compound  symmetry  functional  result
Li3SbS3  Pna21  DFT-HSE06  clamped-ion dielectric permittivity ε(∞) 4.94; refractive index (RI) 2.22; optical birefringence 0.194; normal-incidence reflectivity from ε∞ 0.144; electronic polarizability 18.7 Å³ per formula unit
SrCd2Sb2  P-3m1  r²SCAN and r²SCAN+rVV10  clamped-ion dielectric permittivity ε(∞) 13.0; ε_ionic 7.38; refractive index (RI) 3.60; optical birefringence 0.336; normal-incidence reflectivity from ε∞ 0.320; electronic polarizability 28.8 Å³ per formula unit